Simulation summary

## PSc$_2$ (space group Pnma, No. 62)
DFT (r2SCAN) results
enthalpy of formation: -1.13 eV/atom

## FrGdHgS₃ (space group Cmcm)
r²SCAN+rVV10 results
enthalpy of formation: -1.49 eV/atom